Calculated properties

1. rocksalt GaTe, at 4 GPa: r2SCAN meta-GGA density of states within about 0.2 eV of the Fermi level 0.351 states/eV per atom
2. HgZnSSe [R3m], -3.6% uniaxial strain along [0001]: DFT-LDA volume 22.3 Å³ per atom
3. CuAu-ordered Ga2PAs, +2% biaxial strain in the (100) plane: mBJ theoretical smallest direct gap 1.495 eV; vs measured: GaP0.5As0.5 (alloy, F-43m): smallest direct gap 2.04 eV (polycrystal, 1e+17 carriers per cm³, 300 K, electroreflectance)
4. Ga5AlSb6 [P3m1], -0.75% biaxial strain in the (11-20) plane: r2SCAN meta-GGA energy relative to the unstrained cell 1.391 meV/atom, mean in-plane stress, positive in tension -0.945 GPa